Q: What does PBEsol ΔSCF on r²SCAN+rVV10 geometries give for an N atom (bonded to 2 H and N, and to Ru of the surface; one of 2 alike) of intact adsorbed N2H4 on pristine RuAl(110) (coverage 1.00 × 10¹⁴ cm⁻²) (remark: not checked against measurements)?
A: The N 1s CLS (reference: N bonded to 2 H and N in N₂H₄ gas, adsorbate-free surface WF added) is -0.02 eV.

Task: estimate the HSE06 ΔSCF on r²SCAN+rVV10 geometries result for an N atom (bonded to 2 C and Si, and to Si of the surface) of intact adsorbed SiMe3(NEt2) on dried amorphous SiO₂ surface with strained, exposed Si and a free OH density of 1.4 nm⁻² (coverage 0.69 × 10¹⁴ cm⁻²) (remark: not checked against measurements; one small patch, and a learned potential made the glass; the surface is metastable, as it has a lower form).
Answer: core-level N 1s binding-energy shift (relative to N bonded to 2 C and Si in gaseous SiMe3(NEt2)) 2.51 eV

Task: estimate the PBEsol ΔSCF on r²SCAN+rVV10 geometries result for an N atom (bonded to N, and to 3 Ru of the surface) of intact adsorbed N2O on uncovered (0001) face of ruthenium (coverage 0.99 × 10¹⁴ cm⁻²) (remark: not checked against measurements; at best metastable, as a reacted form is lower).
Answer: N 1s core-level shift (CLS) in binding energy from N bonded to N in the free N₂O molecule, after addition of the adsorbate-free work function -4.87 eV

Task: estimate the PBEsol ΔSCF on r²SCAN+rVV10 geometries result for an N atom (in C8H25HfN4; bonded to H, 2 C and Hf; donating an H bond to O) of reacted Hf(NMe2)4 (turned into C8H25HfN4 (with H from the slab, on O)) on β-Si3N4(0001) with 6.0 OH and 6.0 NH per nm² (coverage 0.67 per nm²) (remark: not checked against measurements; the surface is metastable, as it has a lower form; other products may be lower).
Answer: N 1s XPS chemical shift vs. N bonded to 2 C and one Hf in gaseous tetrakis(dimethylamido)hafnium 2.65 eV